{"compound": "alpha-quartz SiO2", "space_group": "P3221", "system": "Hf on Si's site next to interstitial Na, charge +1, atom: Na with 6 O at 2.23 to 2.48 Å and 2 Si at 2.81 to 2.87 Å, part of the defect", "method": "HSE06 ΔSCF on r2SCAN geometries", "remark": "such values missed their lab check, which had only other elements", "core-level Na 1s binding-energy shift (relative to interstitial Na at charge +1) [eV]": 0.01}
{"compound": "fluorite CaF2", "system": "F interstitial next to a substitutional Na impurity at the Ca site (F_i–Na_Ca), charge 0, atom: Na with 8 F at 2.18 to 2.81 Å, part of the defect", "method": "r2SCAN ΔSCF", "remark": "such values missed their lab check, which had only other elements", "core-level Na 1s binding-energy shift (relative to Na on Ca's site at charge -1) [eV]": 0.43, "initial-state part of the Na 1s shift (relative to Na on Ca's site at charge -1) [eV]": 0.56, "final-state (screening) part of the Na 1s shift (relative to Na on Ca's site at charge -1) [eV]": -0.13}
{"compound": "α-OSn", "system": "O vacancy defect next to a substitutional Na impurity at the Sn site (v_O–Na_Sn), charge +1, atom: Na with 3 O at 2.27 to 2.31 Å, part of the defect", "method": "PBEsol ΔSCF on r2SCAN geometries", "remark": "such values missed their lab check, which had only other elements", "core-level Na 1s binding-energy shift (relative to Na on Sn's site at charge -1) [eV]": 0.73}